Computed values

With PBE, we obtain for FeCoPdNi (space group Pmmm) a calculated band gap E$_g$ of 0.0 eV.

With r²SCAN, we obtain for a two-dimensional structure of STeW (double layer, interlayer rotation 180°, S at the W top site) (remark: doubtful: the gap is so narrow that the bands may be crossed or inverted) a calculated band gap E$_g$ of 0.0 eV.

With HSE06, we obtain for Li2TaNbO6 (space group R3) (1 + 1 superlattice) a calculated band gap E$_g$ of 5.0 eV.

With HSEsol, we obtain for BiO$_6$Sr$_2$Ta (space group Amm2) a calculated band gap E$_g$ of 4.4 eV.

Calculations on a two-dimensional structure of molybdenum(IV) sulfide (MoS$_2$) (bilayer, parallel stacking, S over S) with PBE+D3(BJ) yield a calculated band gap E$_g$ of 1.5 eV.

With GW (G0W0@PBE), we obtain for CaClHO (space group P6$_3$mc) a calculated band gap E$_g$ of 7.9 eV.

Calculations on S$_2$SeTeZn$_4$ (space group I$\bar{4}$2m) with PBEsol yield a calculated band gap E$_g$ of 1.2 eV.

Calculations on a sheet of WTe2 with HSE06 (remark: doubtful: the step to a band edge, which was taken from another method's bands, may not hold here) yield a calculated band gap E$_g$ of 1.6 eV.

Calculations on Br$_3$Cl$_3$La$_2$ (space group P$\bar{6}$) ((1+1) SL) with r²SCAN yield a calculated band gap E$_g$ of 4.0 eV.

With LAK, we obtain for metallic lithium (Li) (space group Fm$\bar{3}$m) a calculated band gap E$_g$ of 0.0 eV. In experiments on Li (bcc, Im-3m), the band gap is 0 eV (a metal, no gap).

Calculations on stannic selenide (SnSe$_2$) (space group I$\bar{4}$2d) with PBE yield a calculated band gap E$_g$ of 1.1 eV. In the lab, SnSe2 (phase not stated) shows a band gap of 1.0 eV (indirect, bulk).

With LDA, we obtain for a two-dimensional structure of ClCrP (double layer, interlayer rotation 180°, P at the Cl top site) a calculated band gap E$_g$ of 0.0 eV.